Compound; Space group; Method; Energy above hull [meV/atom]; Density [g/cm³]; Formation energy with spin-orbit coupling [eV/atom]
Mn2Pb2Li8O11; P1; r2SCAN+U; 88; 5.33; -1.861